Calculated properties

Task: estimate the HSE06 result for an O vacancy near the interface of amorphous Al2O3 on bixbyite In2O3(001) (0.0 Å into the bixbyite In2O3 from interface 1, at a site bonded to 1 Al + 2 In) (remark: one site in one model; a metastable level; not converged with the cell's size; this method missed its lab check).
Answer: ε(+1/0) relative to the valence band maximum of bixbyite In2O3 1.95 eV, transition level below conduction band of bixbyite In2O3 (+1/0) 0.65 eV, defect level (+1/0) above E_V of a-Al2O3 2.12 eV and E_C − E_t (+1/0, a-Al2O3) 3.32 eV